Computed values

Hf3TaC4 (space group Cmmm) was studied in PBEsol (remark: without LO-TO splitting), where its top zone-centre optical mode equals 721 cm⁻¹.